Computed values

At the PBEsol level, the He_i^{0} defect in Pd4CuGaAs (No. 123) (28-atom cell, from the pure elements) shows a formation energy of 1.43 eV.